First-principles data

Calculations on gaseous CH2(SiH3)2 (name: 1,3-disilapropane) with binary-encounter-Bethe (BEB) theory on Hartree-Fock orbitals with an ωB97M-V threshold yield a maximum total electron-impact ionization cross section of 11.1 Å².
Calculations on gaseous TaBr4 (name: tantalum tetrabromide) with binary-encounter-Bethe (BEB) theory on Hartree-Fock orbitals with an ωB97M-V threshold (remark: not checked against measurements; Hartree-Fock's electronic state may differ from DFT's) yield a maximum total electron-impact ionization cross section of 19.0 Å² and an E(σ$_{max}$) for electron-impact ionization of 64 eV.
With binary-encounter-Bethe (BEB) theory on Hartree-Fock orbitals with an ωB97M-V threshold, we obtain for gaseous CHF2CF2CH2F (name: 1,1,2,2,3-pentafluoropropane) (remark: its ionization threshold is unsure) a maximum total electron-impact ionization cross section of 9.85 Å².
Calculations on gaseous TiCpBr2 (name: dibromo(cyclopentadienyl)titanium) with binary-encounter-Bethe (BEB) theory on Hartree-Fock orbitals with an ωB97M-V threshold (remark: not checked against measurements; Hartree-Fock's electronic state may differ from DFT's) yield a maximum total electron-impact ionization cross section of 21.5 Å² and an E(σ$_{max}$) for electron-impact ionization of 68 eV.
With binary-encounter-Bethe (BEB) theory on Hartree-Fock orbitals with an ωB97M-V threshold, we obtain for gaseous HfCpCl (name: chloro(cyclopentadienyl)hafnium) (remark: not checked against measurements; Hartree-Fock's electronic state may differ from DFT's; a ground state's spin is unsure; spin-contaminated) a maximum total electron-impact ionization cross section of 18.9 Å² and an E(σ$_{max}$) for electron-impact ionization of 68 eV.
With binary-encounter-Bethe (BEB) theory on Hartree-Fock orbitals with an ωB97M-V threshold, we obtain for gaseous SiH3(dmae) (name: (2-dimethylaminoethoxy)silane) (remark: not checked against measurements) a maximum total electron-impact ionization cross section of 17.7 Å² and an E(σ$_{max}$) for electron-impact ionization of 78 eV.
Calculations on gaseous WF4(OH) (name: tetrafluoro(hydroxo)tungsten) with binary-encounter-Bethe (BEB) theory on Hartree-Fock orbitals with an ωB97M-V threshold (remark: not checked against measurements; Hartree-Fock's electronic state may differ from DFT's) yield a maximum total electron-impact ionization cross section of 8.76 Å² and an E(σ$_{max}$) for electron-impact ionization of 118 eV.
With binary-encounter-Bethe (BEB) theory on Hartree-Fock orbitals with an ωB97M-V threshold, we obtain for gaseous FeH(CO)3 (name: tricarbonylhydridoiron) (remark: not checked against measurements; Hartree-Fock's electronic state may differ from DFT's) a maximum total electron-impact ionization cross section of 10.6 Å² and an E(σ$_{max}$) for electron-impact ionization of 100 eV.
With binary-encounter-Bethe (BEB) theory on Hartree-Fock orbitals with an ωB97M-V threshold, we obtain for gaseous Ge(OAc)2 (name: bis(acetato)germanium) (remark: not checked against measurements) a maximum total electron-impact ionization cross section of 16.2 Å² and an E(σ$_{max}$) for electron-impact ionization of 88 eV.
With binary-encounter-Bethe (BEB) theory on Hartree-Fock orbitals with an ωB97M-V threshold, we obtain for gaseous WS2 (name: tungsten disulfide) (remark: not checked against measurements; Hartree-Fock's electronic state may differ from DFT's; a ground state's spin is unsure) a maximum total electron-impact ionization cross section of 12.3 Å² and an E(σ$_{max}$) for electron-impact ionization of 61 eV.
With binary-encounter-Bethe (BEB) theory on Hartree-Fock orbitals with an ωB97M-V threshold, we obtain for gaseous Ir(NH2)2 (name: diamidoiridium) (remark: not checked against measurements; Hartree-Fock's electronic state may differ from DFT's) a maximum total electron-impact ionization cross section of 11.5 Å² and an E(σ$_{max}$) for electron-impact ionization of 75 eV.
With binary-encounter-Bethe (BEB) theory on Hartree-Fock orbitals with an ωB97M-V threshold, we obtain for gaseous SbFCl (name: chlorofluoroantimony) (remark: not checked against measurements) a maximum total electron-impact ionization cross section of 7.90 Å² and an E(σ$_{max}$) for electron-impact ionization of 72 eV.
Calculations on gaseous PO2 (name: phosphorus dioxide) with binary-encounter-Bethe (BEB) theory on Hartree-Fock orbitals with an ωB97M-V threshold (remark: not checked against measurements) yield a maximum total electron-impact ionization cross section of 4.98 Å² and an E(σ$_{max}$) for electron-impact ionization of 94 eV.
Calculations on gaseous InMe(NCO) (name: (isocyanato)(methyl)indium) with binary-encounter-Bethe (BEB) theory on Hartree-Fock orbitals with an ωB97M-V threshold (remark: not checked against measurements) yield a maximum total electron-impact ionization cross section of 11.0 Å² and an E(σ$_{max}$) for electron-impact ionization of 83 eV.
With binary-encounter-Bethe (BEB) theory on Hartree-Fock orbitals with an ωB97M-V threshold, we obtain for gaseous Ir(OH)3 (name: trihydroxoiridium) (remark: not checked against measurements; Hartree-Fock's electronic state may differ from DFT's) a maximum total electron-impact ionization cross section of 10.6 Å² and an E(σ$_{max}$) for electron-impact ionization of 90 eV.
Calculations on gaseous BBr2 (name: boron dibromide) with binary-encounter-Bethe (BEB) theory on Hartree-Fock orbitals with an ωB97M-V threshold (remark: not checked against measurements) yield a maximum total electron-impact ionization cross section of 9.59 Å² and an E(σ$_{max}$) for electron-impact ionization of 62 eV.